Simulation summary

## surface reaction MoO(OH)Cl2_ads → MoOCl2_ads + OH_ads on Mo3Si(110), Si termination
harmonic transition-state theory on rev-vdW-DF2 results
remark: this method missed its lab check on barriers
log10 k_fwd (s⁻¹) at 200 °C: 8.8
log10 k_fwd (s⁻¹) at 300 °C: 9.6
log10 k_fwd (s⁻¹) at 400 °C: 10.1
log10 kb (s⁻¹ per site, unit coverages) at 300 °C: 8.4

## a shorted capacitor of polar (Pca21) Hf0.5Zr0.5O2 (001) between W(110) electrodes, 8 cation planes thick, ordered alloy, bcc W strained to fit the film, abrupt single-domain model, polarization counted from cubic fluorite, with 1/2 F added for each outermost cation at its top interface, polarized away from the top interface
r²SCAN+rVV10 results
remark: the same calculation in HSE06 missed its lab check
Φn (P pointing away from the interface): 1.47 eV
electron barrier Φe at the interface with positive bound polarization charge: 1.90 eV
depth of the valence-band maximum below the electrode Fermi level (P away from the interface): 3.15 eV
φBp at the interface where P points from the film into the electrode: 2.72 eV

## alpha-Al2O3 [R-3c], interstitial Ru, net spin 1 μB at charge +3 and 0 μB at charge +2, in a metastable form at charge +3
DD-r²SCAN results
remark: such values missed their lab check
classical (Franck-Condon) emission energy for radiative electron capture at charge +3: 6.21 eV
optical ionization energy (vertical) for electron detrapping from charge +2: 8.54 eV
vertical transition energy for radiative hole capture, initial charge state +2: 1.61 eV
vertical photoionization energy for hole emission from charge state +3: 3.94 eV

## amorphous HfO2 with 6.7 OH per nm², SnCl4 adsorbed, 1.19 nm² cell
HSE06-D3(BJ)//r²SCAN+rVV10 results
remark: not checked against measurements; one patch of a glass that a learned potential made
adsorption energy of the intact molecule, negative when bound: -2.29 eV

## amorphous InGaZnO4 with a low mass density of 4.75 g cm⁻³, Ga atom (bonded to 4 O; 3.30 Å from the defect) at an O vacancy (charge 0; the missing O was bonded to 3 In; nearest metals In at 1.9 Å, In at 2.1 Å, In at 2.4 Å, Ga at 3.3 Å and Ga at 3.6 Å)
LAK on r²SCAN geometries results
remark: such values missed their lab check; a learned potential made the glass; the sign means little, as η is near 1
⁷¹Ga quadrupolar coupling constant C_Q: 10.2 MHz

## gas-phase ion-pair formation e⁻ + Mo(tBu)Cl5 → MoCl5⁻ + tBu⁺ + e⁻
PBE0-D3(BJ)//ωB97X-D3(BJ) results
remark: not checked against measurements; the neutral has a lower form
thermochemical threshold at 0 K: 2.73 eV

## β-Si3N4(0001) surface terminated with 6.0 NH2 and 6.0 NH per nm², band of the bend of NH bonded to two Si (mixed with the torsion of NH2 bonded to Si; the 4th highest in wavenumber of 4 such; one mode per cell) at the reacting site before the step N-HfCl3* + NH3 → N-HfCl2(NH2)* + HCl (earlier: HfCl4 binds at N-H and loses Cl as HCl), cell area 1.5 nm²
r²SCAN+rVV10 results
remark: such values missed their lab check in r2SCAN+rVV10
harm. freq.: 692 1/cm
harmonic frequency with H replaced by D: 492 1/cm

## an extra Sb atom in organosilicate glass (SiCOH) with two methyl groups to three Si, charge 0, mean over cells
DFT-r2SCAN results
remark: not checked against measurements; the glass is a bond-switching model
migration barrier over 10 Å from the lowest-energy site: 2.07 eV

## Pt7Cu [#225], orientation-averaged, single crystal, diffuse surface scattering (p = 0)
r²SCAN + a Boltzmann size-effect model results
remark: not checked against measurements; its bulk resistivity comes from a calculation that missed its lab check
295 K resistivity of a square nanowire, 5 nm × 5 nm cross-section: 20.6 μΩ·cm
295 K resistivity of a square nanowire, 10 nm × 10 nm cross-section: 15.2 μΩ·cm
295 K resistivity of a square nanowire, 20 nm × 20 nm cross-section: 12.4 μΩ·cm
295 K resistivity of a square nanowire, 50 nm × 50 nm cross-section: 10.8 μΩ·cm

## a-SiO2 (4.1 OH/nm²), RuO4 adsorbed on a full inhibitor layer of 2,2,6,6-tetramethyl-3,5-heptanedione (enol) (bound by Hthd + OH* → C11H19O2* + H2O; 1.4 per nm²), 1.45 nm² supercell
transition-state theory on HSE06-D3(BJ)//r²SCAN+rVV10 results
remark: not checked against measurements; one patch of a glass that a learned potential made; the reference layer relaxed to a lower form; the slab has a lower form; with estimated vibrations
Arrhenius parameter Ea of molecular desorption at 250 °C: 0.36 eV
log10 k_des (k_des in s⁻¹) for desorption of the intact molecule at 150 °C: 11.0
log10 k_des (k_des in s⁻¹) for desorption of the intact molecule at 250 °C: 11.9
log10 k_des (k_des in s⁻¹) for desorption of the intact molecule at 350 °C: 12.4

## MoO3(010) (α phase, bare surface), ligand transfer O* + BF3 → O-BF2* + F*, which hands F to a top Mo atom (originally bonded to 6 O), 1.29 nm² surface cell
rev-vdW-DF2//r²SCAN+rVV10 results
remark: not checked against measurements; a structure isn't fully relaxed; no saddle was found; the slab may be too thin
energy barrier from the adsorbed state: 0.79 eV
overall activation energy, taken as the largest climb from any state to a later one: 0.79 eV

## titanium monocarbide [#225], Si diffusion via vacancies, on the Ti sublattice, in a pair with one Ti vacancy
optB86b-vdW on r²SCAN geometries results
remark: not checked against measurements; an upper bound; a lower path may be missing; activation energies built on it missed their lab check
3D migration barrier: 4.69 eV
peak energy of the highest impurity–vacancy exchange step, measured from the most strongly bound impurity–vacancy pair: 3.50 eV

## elementary step CHCHCHCCCO* + * → CHCHCHCC* + CO* on Ru(10-11)
RPBE//rev-vdW-DF2 results
remark: not checked against measurements
reaction energy E_rxn, non-interacting separate adsorbates: -1.04 eV

## one Cr atom on free-standing single-layer h-BN with one missing B atom, under 2% biaxial tensile strain
rev-vdW-DF2 on r²SCAN+rVV10 geometries results
remark: the same calculation in r2SCAN+rVV10 missed its lab check
binding energy at the global-minimum site with respect to the free atom, positive if bound: 9.46 eV
transition-state energy for penetration relative to the free atom: -8.36 eV

## one added water molecule (whole or as two hydroxyls) in amorphous In-Ga oxide (In:Ga = 1:1), at a site beside a void where it rests at charge 0 as two hydroxyls, with O bonded to Ga at 1.87 Å, In at 2.08 Å, and O bonded to Ga at 2.03 Å, In at 2.17 Å, Fermi level at the conduction band minimum, against water vapour
DFT-HSE06 results
remark: a learned potential made the glass; not checked against measurements, and a related check on crystals missed; without dispersion; one site in one model
formation energy in charge state 0: -0.57 eV

## amorphous multicomponent oxide with In, Ga and Zn cations in a mole ratio of 5:1:3, O atom (bonded to 3 In and 1 Zn; to 3 In without the defect; 3.92 Å from the defect) at an O vacancy (charge 0; the missing O was bonded to 2 In, 1 Ga and 1 Zn; nearest metals Ga at 1.8 Å, In at 2.1 Å, In at 2.1 Å, Zn at 2.5 Å and Ga at 3.5 Å)
DFT-r2SCAN results
remark: not checked against measurements; a learned potential made the glass; with the core hole its sign may differ
initial-state O 1s core-level binding energy shift relative to the O average in the defect-free film: -0.55 eV
initial-state O 1s core-level binding energy shift relative to the same atom in the defect-free structure: 0.25 eV

## ruthenium aluminide [#221], random distribution of aluminum vacancies, mean over directions with stationary atoms, defect-to-lattice-site ratio 6.1:100, or 12% of the aluminum positions
r²SCAN + Kubo-Greenwood on PBEsol geometries results
remark: not checked against measurements; run without spin, though such a defect may be magnetic
residual electrical resistivity: 41.5 μΩ·cm
ratio of residual resistivity ρ0 to defect content: 6.8 μΩ cm per % of sites

## TiN(111) with a complete O monolayer at the would-be N positions and 1/3 ML of H bound to O, N atom (in H5N2, which has no bond to the surface; bonded to 3 H and N; donating 2 H bonds to O) of reacted N2H4 (turned into H5N2 (with H from the slab, with no bond to the surface)), areal coverage of 1.08 per square nanometer
RPBE ΔSCF on r²SCAN+rVV10 geometries results
remark: not checked against measurements; an idealized termination; other products may be lower; a charge-transfer final state, so the main line may lie higher
N 1s binding energy shift with respect to N bound to 2 H and another N in gaseous N2H4 (adsorbate-free surface's work function added): 0.26 eV

## B atom adsorbed on the Al/Ni-terminated (110) surface of NiAl
optB88-vdW//rev-vdW-DF2 results
remark: the same calculation in rev-vdW-DF2 missed its lab check
formation energy relative to BH3(g) and H2(g): -0.26 eV

## a Si dangling bond (backed by two Si and one O) near the interface of HfO2/SiO2 on Si(001) (model 2), 0.5 Å into the Si from interface 1, the upper (001) face of Si against SiO2, total charge +1, reaction: Si-H + H on an anion → bare Si + H2
HISS results
remark: one path at one site in one model; the same calculation in HSE06 missed its lab check
reverse reaction barrier: 0.79 eV

## the reaction AlH(N(CH3)3)* → AlH* + N(CH3)3* on Al/Co-terminated CoAl(110)
rev-vdW-DF2 results
remark: this method missed its lab check; further bonds break past the saddle
activation barrier relative to the adsorbed reactant: 1.22 eV

## non-crystalline SiBCN with 8 atom % H (represented by Si28B24N54C8H10), one He atom, at the bottleneck of one simulation cell, in a ring of 8 Si, 3 B and 11 N atoms, centered 1.95 Å from the nearest atom of the unperturbed glass, shortest contact He–H 1.99 Å
rev-vdW-DF2 on r²SCAN+rVV10 geometries results
remark: not checked against measurements; the glass is a bond-switching model
Ea for permeation (highest transition state on the easiest route through the glass vs. the free gas): 0.29 eV
migration energy Em (deepest site to the peak of the lowest-barrier path across the glass): 0.35 eV

## elementary step *NH → *H + *N on W(110)
rev-vdW-DF2 results
N-H separation at the saddle point for the dissociating bond: 1.36 Å
imaginary frequency of the transition state (magnitude, rigid slab): 1436 1/cm
net Bader charge of the adsorbate at the transition state: -1.21 e
E_ZPE(TS) − E_ZPE(IS): -0.18 eV

## Si–O bond cleavage in Si(OH)2F-OSiH3 (a cluster model of SiO2) by HF in aqueous solution, 3 additional explicit H₂O, etchant at 1 mol L⁻¹, associative reaction path
DLPNO-CCSD(T)/CBS//B3LYP-D4 plus ωB97M-V/SMD solvation results
remark: this method missed its lab check
G(reactant complex) − G(separated reactants) at 25 °C: 21.4 kJ/mol
Gibbs activation energy ΔG‡ of TS1 measured from the separate reactants (2 H transfers with formation of the Si-F bond, 25 °C): 52.0 kJ/mol
Gibbs free energy of the first intermediate (adduct) relative to the separated reactants at 25 °C: 34.1 kJ/mol
ΔG of the second intermediate vs. separated reactants (adduct, 25 °C): 38.9 kJ/mol
relative Gibbs energy of TS3 (Si-O scission, 25 °C, separated reactants = 0): 42.5 kJ/mol
ΔG(separated reactants → product complex) at 25 °C: 14.2 kJ/mol